Simulation summary

crystal & space group & system & theory & result \\
\hline
ZrTeS4 & P2/m & free-standing 2D crystal, 3-layer & HSE06+D3 & calculated energy gap 1.6 eV \\
SrCuTeO6 & P312 & neutral interstitial Li atom, 27-atom host supercell & DFT (PBEsol) & mean density of states in a window of roughly ±0.4 eV centred on EF 0.303 states/eV per atom; spin polarization near the Fermi level 48.05 %; total magnetic moment per cell 4 μB; largest local spin magnetic moment μ_spin 0.574 μB \\